DFT results

cubic PbF<sub>3</sub>(001) surface [#225], 4.5 Å film; r²SCAN+rVV10+SOC; electron affinity χ: 5.20 eV
In2PSb [Ima2], (010) surface, 11.0 Å film; GGA-PBEsol; electron affinity χ: 4.15 eV
trigonal Zn<sub>2</sub>MgSSe<sub>2</sub>(11-20) surface [#156], 6.0 Å film; HSEsol; electron affinity χ: 3.26 eV
BaMgS2 [Pnma], (100) surface, 3.6 Å film; GGA-PBEsol; electron affinity χ: 2.27 eV
monoclinic HfSnSe<sub>3</sub> [#11], 2D slab, 2 layers; TASK; electron affinity χ: 4.37 eV
rhombohedral HfSeHBr [#160], 2D slab, 2 layers; rev-vdW-DF2 (remark: doubtful); electron affinity χ: 5.35 eV
orthorhombic PdRbCsSe<sub>2</sub>(010) surface [#44], 7.6 Å film; HSE06 hybrid DFT; electron affinity χ: 2.26 eV
hexagonal ordered LaAs<sub>0.5</sub>Sb<sub>0.5</sub>(11-20) surface [#194], 8.8 Å film; HISS (remark: doubtful: this k-mesh is coarse for a metal); electron affinity χ: 3.15 eV
monoclinic Co<sub>2</sub>Ge<sub>3</sub>O<sub>8</sub>(100) surface [#12], 4.8 Å film; r2SCAN meta-GGA; electron affinity χ: 3.60 eV
tetragonal CdPb<sub>4</sub>S<sub>5</sub>(001) surface [#87], 11.7 Å film; HISS; electron affinity χ: 2.73 eV
orthorhombic AlGaSc<sub>3</sub>N<sub>5</sub>(010) surface [#44], 6.6 Å film; HSE06 hybrid DFT; electron affinity χ: 2.56 eV
HfSe<sub>2</sub>, substitutional tellurium impurity at the selenium site (TeSe) in a sheet, 1 in 32; GGA-PBEsol; electron affinity χ: 5.03 eV
tetragonal BiAgF<sub>4</sub>(101) surface [#123], 6.5 Å film; GGA-PBEsol; electron affinity χ: 3.80 eV
tetragonal IrCs<sub>2</sub>ClBr<sub>5</sub>(100) surface [#107], 11.0 Å film; r2SCAN meta-GGA; electron affinity χ: 6.03 eV
K2Pb2AsSb [P3m1], (11-20) surface, 6.6 Å film; GGA-PBEsol; electron affinity χ: 3.00 eV
rhombohedral ZrS<sub>2</sub> [#166], 2D slab, 1 layer; rVV10; electron affinity χ: 5.39 eV